With r2SCAN, we obtain for an In atom (with a share of the trapped electrons; neighbours O at 2.09, 2.14 and 2.18 Å; nearest metal In at 2.90 Å; 3.9 Å from the defect) at an O vacancy holding one H (charge -1; as H on metal; the missing O was bonded to 2 Ga and 1 Zn; nearest metals Ga at 1.8 Å, Ga at 1.9 Å, Zn at 2.4 Å, Zn at 3.1 Å and Zn at 3.3 Å) in InGaZnO₄ in a low-density amorphous state at 5.24 g/cm³ (remark: such values missed their lab check, which had only other elements; a learned potential made the glass; metals trap two of the electrons, and in HSE06 such forms are almost never as stable as charge +1; the sign means little, as η is near 1) a quadrupole coupling C_Q of ¹¹⁵In of 442 MHz and a field-gradient asymmetry η of 0.89.